WC predicts that monoclinic MgCd5S3Te3 (Pm, No. 6) (+1.2% (001) biaxial strain) has a computed smallest valence-to-conduction band gap at the same k-point of 0.609 eV.
GFN1-xTB (tight binding) gives rhombohedral SnGe (R-3m, No. 166) a cell volume per atom of 28.6 A^3/atom.